Calculations on IrPbTe₄ (No. 10) with DFT (r2SCAN) (remark: doubtful: it includes the strain energy of another functional's geometry) yield a formation energy of -0.2 eV/atom.
Calculations on Ba₂AgCu₄Sb₃ (No. 115) with BEEF-vdW (remark: doubtful: it includes the strain energy of another functional's geometry) yield a formation energy of -0.4 eV/atom.
Calculations on TiSn₂S₄Se₂ (No. 164) with HSE06+D3(BJ) (remark: doubtful: it includes the strain energy of another functional's geometry) yield a formation energy of -0.8 eV/atom.
With PET-MAD-S 1.6 (machine-learned potential), we obtain for Ta3Sc2S6 (R32) a formation energy of -1.5 eV/atom.
With DFT (r2SCAN), we obtain for Mg₃Cd₅S₈ (No. 160) a formation energy of -1.1 eV/atom.
With BEEF-vdW, we obtain for NaAc2FeSe6 (Fm-3m) a formation energy of -1.0 eV/atom.
With WC, we obtain for Ni₃Li (No. 25) (remark: doubtful: it includes the strain energy of another functional's geometry) a formation energy of 0.0 eV/atom.
Calculations on NiIn4 (Im-3m) with MS-B86bl yield a formation energy of 0.0 eV/atom.
With DFT (r2SCAN), we obtain for Ti4MoCN2 (P-6m2) a formation energy of -1.2 eV/atom.
Calculations on Zr₂CrAg (No. 123) with revTPSS yield a formation energy of 0.0 eV/atom.
Calculations on RbNbO₃ (No. 160) with RPA@r2SCAN yield a formation energy of -2.6 eV/atom.
Calculations on Mo₃WO₁₂ (No. 8) with DFT-LDA (remark: doubtful: it includes the strain energy of another functional's geometry) yield a formation energy of -2.3 eV/atom.
With r2SCAN-L, we obtain for BaRh₂S₆ (No. 162) (remark: doubtful: it includes the strain energy of another functional's geometry) a formation energy of -0.6 eV/atom.
With DFT (r2SCAN), we obtain for Li₂RaTiSe₄ (No. 121) a formation energy of -1.6 eV/atom.
Calculations on InGaAlTe₄ (No. 113) (P-4 configuration, 33% heteroatomic pairs) with vdW-DF2 (remark: doubtful: it includes the strain energy of another functional's geometry) yield a formation energy of -0.3 eV/atom.
With hybrid DFT (HSE06), we obtain for K₂In (No. 191) a formation energy of 0.1 eV/atom.
With DFT (r2SCAN), we obtain for ZrFeCo₄ (No. 216) a formation energy of -0.2 eV/atom.
Calculations on Pb₇SnS₈ (No. 225) with AM05 yield a formation energy of -0.5 eV/atom.
With hybrid DFT (HSE06), we obtain for Ba₃Al₂Ge₂ (No. 71) a formation energy of -0.5 eV/atom.
With DFT (r2SCAN), we obtain for CdHgSe₂ (No. 115) a formation energy of -0.5 eV/atom.
Calculations on TaHf₂S₂Se₄ (No. 156) with hybrid DFT (HSE06) (remark: doubtful: it includes the strain energy of another functional's geometry) yield a formation energy of -1.4 eV/atom.
With DFT (PBEsol), we obtain for RbLiTiF₆ (No. 149) a formation energy of -3.3 eV/atom.
Calculations on Sb₂Te₃ (No. 167) with r2SCAN+rVV10 (remark: doubtful: it includes the strain energy of another functional's geometry) yield a formation energy of 0.0 eV/atom. Experimentally, Sb2Te3 (trigonal, R-3m) has a formation enthalpy of -57 kJ/mol, or -0.118 eV/atom.
With r2SCAN+rVV10, we obtain for CuIn₂S₄ (No. 186) (remark: doubtful: it includes the strain energy of another functional's geometry) a formation energy of -0.6 eV/atom.
With DFT (PBEsol), we obtain for PdCu₆Al₇ (No. 10) a formation energy of -0.3 eV/atom.
Calculations on SrLaPSe (No. 160) with PBEsol+D3(BJ) (remark: doubtful: it includes the strain energy of another functional's geometry) yield a formation energy of -1.7 eV/atom.
With DFT (r2SCAN), we obtain for RuNb₃ (No. 11) a formation energy of -0.2 eV/atom.
Calculations on Ga₇As₃Bi₄ (No. 160) with DFT (PBEsol) yield a formation energy of 0.0 eV/atom.
With TM, we obtain for LaAlO (P4/nmm) a formation energy of -1.9 eV/atom.
Calculations on U3Si (Pm-3m) with PET-OMat-S (machine-learned potential) yield a formation energy of -0.2 eV/atom. In experiments on U3Si (I4/mcm), the formation enthalpy is -22 kcal/mol (298 K).
Calculations on Sr₅Bi₂OS (No. 123) with SevenNet-0 (machine-learned potential) yield a formation energy of -1.6 eV/atom.
Calculations on CuAlO2 (C2) with DFT (PBEsol) yield a formation energy of -1.9 eV/atom.